Sn-doped β-Ga2O3 (C2/m, 4.17% of Ga sites substituted, 1.6×10²¹ cm⁻³), neutral impurity under periodic boundary conditions, site surrounded by 6 O, site-symmetry group m (Cs), cell held at the undoped r2SCAN lattice, without spin-orbit coupling; TASK on r2SCAN geometries (remark: not checked against measurements); shift of the valence band edge on doping (aligned at the host's cores): -0.065 eV; spectral weight kept by the valence band edge: 96 %; share of the valence band edge on Sn: 0.1 %; shift of the conduction band edge on doping (aligned at the host's cores): -0.208 eV; spectral weight kept by the conduction band edge: 98 %; share of the conduction band edge on Sn: 5.6 %
InGaZnO4 (R3m) with [Sn_Ga] = 7.7×10²⁰ cm⁻³ (6.25% of all Ga sites), crystal with separate Ga and Zn layers, neutral dopants in a periodic supercell, undoped r2SCAN lattice parameters, without SOC; r2SCAN meta-GGA (remark: not checked against measurements); shift of the valence band edge on doping (aligned at the host's cores): -0.018 eV; spectral weight kept by the valence band edge: 97 %; share of the valence band edge on Sn: 0.0 %; shift of the conduction band edge on doping (aligned at the host's cores): -0.114 eV; spectral weight kept by the conduction band edge: 98 %; share of the conduction band edge on Sn: 3.1 %
heavily doped SiGe (F-43m) with 3.7% substitution of Ge by Ga ([Ga] = 8.7×10²⁰ cm⁻³), long-range-ordered alloy, regularly spaced neutral dopants, constrained to the pristine r2SCAN cell, no SO coupling; LAK on r2SCAN geometries (remark: not checked against measurements); shift of the valence band edge on doping (aligned at the host's cores): 0.137 eV; spectral weight kept by the valence band edge: 95 %; share of the valence band edge on Ga: 5.1 %; shift of the conduction band edge on doping (aligned at the host's cores): 0.068 eV; spectral weight kept by the conduction band edge: 99 %; share of the conduction band edge on Ga: 1.2 %
heavily tin-doped In2O3 (Ia-3) with 6.25% indium-site substitution (1.9×10²¹ cm⁻³), neutral dopant in a periodic supercell, site coordinated by 6 O, undoped r2SCAN lattice parameters, site symmetry -3, without SOC; LAK on r2SCAN geometries (remark: not checked against measurements; another form is close in energy, and other methods may prefer it); shift of the valence band edge on doping (aligned at the host's cores): -0.082 eV; spectral weight kept by the valence band edge: 95 %; share of the valence band edge on Sn: 0.4 %; shift of the conduction band edge on doping (aligned at the host's cores): -0.142 eV; spectral weight kept by the conduction band edge: 98 %; share of the conduction band edge on Sn: 4.6 %
hexagonal ZnO (P63mc) with Be substituting for 6.25% of the Zn atoms (2.6×10²¹ cm⁻³), without spin-orbit coupling, periodic arrangement of neutral dopant atoms, undoped bulk r2SCAN cell dimensions; HSE06 on r2SCAN geometries (remark: not checked against measurements); shift of the valence band edge on doping (aligned at the host's cores): -0.055 eV; spectral weight kept by the valence band edge: 88 %; share of the valence band edge on Be: 0.0 %; shift of the conduction band edge on doping (aligned at the host's cores): 0.034 eV; spectral weight kept by the conduction band edge: 99 %; share of the conduction band edge on Be: 1.8 %
Ce-doped InGaZnO4 (R3m, 25% of Ga sites substituted, 3.1×10²¹ cm⁻³), crystal with separate Ga and Zn layers, neutral dopants in a periodic supercell, undoped r2SCAN lattice parameters, without SOC; TASK on r2SCAN geometries (remark: not checked against measurements; dopant states pin the Fermi level, so the carrier count is an estimate); shift of the valence band edge on doping (aligned at the host's cores): -0.041 eV; spectral weight kept by the valence band edge: 88 %; share of the valence band edge on Ce: 0.4 %; spin splitting of the valence band edge (minority minus majority): 0.001 eV; shift of the conduction band edge on doping (aligned at the host's cores): -0.013 eV; spectral weight kept by the conduction band edge: 58 %
InGaZnO4 (R3m) with [Lu_Zn] = 7.7×10²⁰ cm⁻³ (6.25% of all Zn sites), crystal with separate Ga and Zn layers, neutral dopants in a periodic supercell, undoped r2SCAN lattice parameters, without SOC; r2SCAN meta-GGA (remark: not checked against measurements); shift of the valence band edge on doping (aligned at the host's cores): -0.076 eV; spectral weight kept by the valence band edge: 86 %; share of the valence band edge on Lu: 0.3 %; shift of the conduction band edge on doping (aligned at the host's cores): -0.005 eV; spectral weight kept by the conduction band edge: 99 %; share of the conduction band edge on Lu: 0.8 %
2H-WSe2 (P63/mmc) with V on 3.12% of the W sites (5.0×10²⁰ cm⁻³), bulk layered crystal, periodic array of neutral dopants, at the undoped r2SCAN+rVV10 lattice, no spin-orbit coupling; r2SCAN on r2SCAN+rVV10 geometries (remark: not checked against measurements); shift of the valence band edge on doping (aligned at the host's cores): 0.066 eV; spectral weight kept by the valence band edge: 96 %; share of the valence band edge on V: 7.2 %; shift of the conduction band edge on doping (aligned at the host's cores): 0.026 eV; spectral weight kept by the conduction band edge: 99 %; share of the conduction band edge on V: 3.4 %
F-doped InGaZnO4 (R3m, 6.25% of O sites substituted, 3.1×10²¹ cm⁻³), crystal with Ga and Zn in separate layers, periodic array of neutral dopants, site beside 1 Ga and 3 Zn, at the undoped r2SCAN lattice, site symmetry 3m, no spin-orbit coupling; r2SCAN meta-GGA (remark: not checked against measurements; another form is close in energy, and other methods may prefer it); shift of the valence band edge on doping (aligned at the host's cores): -0.276 eV; spectral weight kept by the valence band edge: 70 %; share of the valence band edge on F: 0.9 %; shift of the conduction band edge on doping (aligned at the host's cores): -0.190 eV; spectral weight kept by the conduction band edge: 98 %; share of the conduction band edge on F: 0.9 %
niobium-doped SnO2 (space group P42/mnm) with 4.17% of the tin substituted (1.1×10²¹ dopant atoms/cm³), without spin-orbit coupling, periodic arrangement of neutral dopant atoms, undoped bulk r2SCAN cell dimensions; HSE06 on r2SCAN geometries (remark: not checked against measurements); shift of the valence band edge on doping (aligned at the host's cores): 0.016 eV; spectral weight kept by the valence band edge: 99 %; share of the valence band edge on Nb: 0.0 %; spin splitting of the valence band edge (minority minus majority): -0.006 eV
B-doped InGaZnO4 (R3m, 25% of In sites substituted, 3.1×10²¹ cm⁻³), non-SOC calculation, crystal with distinct Ga and Zn layers, ordered array of charge-neutral dopants, local symmetry Cs, undoped lattice constants from r2SCAN; r2SCAN meta-GGA (remark: not checked against measurements; the host is distorted throughout the cell); shift of the valence band edge on doping (aligned at the host's cores): 0.018 eV; spectral weight kept by the valence band edge: 84 %; share of the valence band edge on B: 0.1 %; shift of the conduction band edge on doping (aligned at the host's cores): 0.195 eV; spectral weight kept by the conduction band edge: 89 %; share of the conduction band edge on B: 1.0 %
F-43m phase of InAs with Sn-for-In substitution at 6.25% of the In positions (doping level 1.1×10²¹ cm⁻³), periodically repeated neutral impurity, at the pure host's r2SCAN+rVV10 lattice constants, SOC not included; LAK on r2SCAN geometries (remark: not checked against measurements); shift of the valence band edge on doping (aligned at the host's cores): -0.068 eV; spectral weight kept by the valence band edge: 99 %; share of the valence band edge on Sn: 1.1 %; shift of the conduction band edge on doping (aligned at the host's cores): -0.170 eV; spectral weight kept by the conduction band edge: 96 %; share of the conduction band edge on Sn: 4.8 %
heavily doped SiGe (F-43m) with 0.926% substitution of Si by P ([P] = 2.2×10²⁰ cm⁻³), long-range-ordered alloy, regularly spaced neutral dopants, constrained to the pristine r2SCAN cell, no SO coupling; r2SCAN meta-GGA (remark: not checked against measurements); shift of the valence band edge on doping (aligned at the host's cores): -0.016 eV; spectral weight kept by the valence band edge: 99 %; share of the valence band edge on P: 0.4 %; shift of the conduction band edge on doping (aligned at the host's cores): -0.023 eV; spectral weight kept by the conduction band edge: 98 %; share of the conduction band edge on P: 1.6 %
2H-MoSe2 (P63/mmc) substitutionally doped with bromine to 5.0×10²⁰ cm⁻³ (1.56% of the selenium sites), layered bulk, neutral dopants in a periodic supercell, undoped r2SCAN+rVV10 lattice parameters, without SOC; r2SCAN on r2SCAN+rVV10 geometries (remark: not checked against measurements); shift of the valence band edge on doping (aligned at the host's cores): -0.019 eV; spectral weight kept by the valence band edge: 99 %; share of the valence band edge on Br: 0.1 %; shift of the conduction band edge on doping (aligned at the host's cores): -0.083 eV; spectral weight kept by the conduction band edge: 58 %; share of the conduction band edge on Br: 2.9 %
β-Ga2O3 (C2/m) with Ti on 4.17% of the Ga sites (1.6×10²¹ cm⁻³), periodic array of neutral dopants, site beside 6 O, at the undoped r2SCAN lattice, site symmetry m, no spin-orbit coupling; TASK on r2SCAN geometries (remark: not checked against measurements); shift of the valence band edge on doping (aligned at the host's cores): -0.018 eV; spectral weight kept by the valence band edge: 99 %; share of the valence band edge on Ti: 0.1 %; spin splitting of the valence band edge (minority minus majority): -0.007 eV; shift of the conduction band edge on doping (aligned at the host's cores): 0.131 eV; spectral weight kept by the conduction band edge: 94 %
Ge-doped β-Ga2O3 (C2/m, 4.17% of Ga sites substituted, 1.6×10²¹ cm⁻³), neutral impurity under periodic boundary conditions, site surrounded by 4 O, site-symmetry group m (Cs), cell held at the undoped r2SCAN lattice, without spin-orbit coupling; TASK on r2SCAN geometries (remark: not checked against measurements; another form is close in energy, and other methods may prefer it); shift of the valence band edge on doping (aligned at the host's cores): -0.053 eV; spectral weight kept by the valence band edge: 97 %; share of the valence band edge on Ge: 0.1 %; shift of the conduction band edge on doping (aligned at the host's cores): -0.220 eV; spectral weight kept by the conduction band edge: 97 %; share of the conduction band edge on Ge: 4.9 %